DFT results

| Compound | Space group | Case | Functional | Remark | Highest phonon wavenumber at q = 0 (without LO–TO splitting) [cm^-1] |
|---|---|---|---|---|---|
| MoPt2-type VPt2 | - | biaxial ε_∥ = +2%, (001) plane | DFT (PBEsol) | without LO-TO splitting | 207 |
| KHS | P21/m | - | DFT (r2SCAN) | without LO-TO splitting | 2651 |
| MgSn2S2Se | Immm | - | DFT (PBEsol) | without LO-TO splitting | 217 |
| Ag3Al5 | P-6m2 | - | PET-OMat-S (machine-learned potential) | without LO-TO splitting | 309 |